First-principles data

We ran r²SCAN on TiSi2-type Al₂Ru (-1% (100) biaxial strain) and found that its volume is 13.5 Å³ per atom. When tetragonal SnMgSi₂Sb₄ (space group No. 82) is calculated with HSE06, the density of states within about 0.2 eV of the Fermi energy is 0.165 states/eV per atom. When tetragonal In₂SbBi (space group No. 122) is calculated with r²SCAN, the density is 6.314 g/cm^3, the avg. NN distance rNN is 2.865 Å, the unit-cell parameter a is 6.657 Å, the cell length c is 13.30 Å and the average distance from the In site to its 4 nearest neighbors is 2.882 Å. We ran r²SCAN on tetragonal ZnCdSi₂As₄ (space group No. 82) (-1% (100) biaxial strain) and found that its calculated direct band gap is 1.341 eV. When monoclinic Cd₃ZnSSe₂Te (space group No. 8) (ε_[010] = +2%, uniaxial) is calculated with PET-OMat-S (machine-learned potential), the volume is 28.9 Å³ per atom. We ran PBEsol on orthorhombic AgNa₃O₂ (space group No. 72) (remark: without LO-TO splitting) and found that its highest phonon wavenumber at q = 0 (without LO–TO splitting) is 478 cm^-1. We ran SCAN+rVV10 on monoclinic Mg₂Sb₂O₇ (space group No. 12) and found that its volume is 13.4 Å³ per atom. When RuAu (space group P-3m1) is calculated with r2SCAN+SOC, the volume is 15.6 Å³ per atom.